First-principles data

## MgPt₆Al [#123], neutral vacancy on the aluminum sublattice, relative to the pure elements, supercell of 32 atoms
PBEsol results
ΔEf: 3.80 eV

## Mn2CoZn, (110) film, about 8 Å thick, with Hg for the outermost Zn
HSE06 results
remark: doubtful
work function φ: 4.32 eV

## perovskite potassium vanadium trifluoride
DD-RSH-CAM results
remark: not the ground state
computed largest energy gap near the Fermi level: 6.729 eV
computed energy separation between the highest filled and lowest empty states: 6.729 eV
maximum atom-resolved spin moment: 2.490 μ_B

## Y₂Sc₂GeBiTe₂ [#10]
BEEF-vdW results
computed band gap: 0.00 eV